KAsO2 (Pbcm), holes by HSE06+SOC (remark: The holes are so heavy that they may hop rather than move in bands, which the calculation assumes) -> Seebeck coefficient at 300 K and a carrier concentration of 1e+18 cm⁻³ 762 μV/K, Seebeck coefficient at 300 K and a carrier concentration of 1e+19 cm⁻³ 563 μV/K, Seebeck coefficient at 300 K and a carrier concentration of 1e+20 cm⁻³ 367 μV/K, Seebeck coefficient at 300 K and a carrier concentration of 1e+21 cm⁻³ 183 μV/K